Calculated properties

wurtzite Al0.75Sc0.25N with Y on 8.33% of the cation sites, (0001) film at +2% biaxial strain, one quasi-random Al32Sc12Y4N48 cell / DFT-r2SCAN (remark: the same calculation in r2SCAN+rVV10 missed its lab check) / ε∞ (E ⊥ c) 5.05 / electronic contribution-only relative permittivity ε$_{∞}$,33, 3 ∥ c 5.27